Simulation summary

| Formula | Symmetry | Case | Method | Remark | IP [eV] |
|---|---|---|---|---|---|
| InGaS3 | R3c | (11-20) surface, 12.7 Å film | PBEsol+D3 | doubtful: the cells may differ in a second way, such as a distortion that only some of them made, so their differences needn't come from the stated change | 6.48 |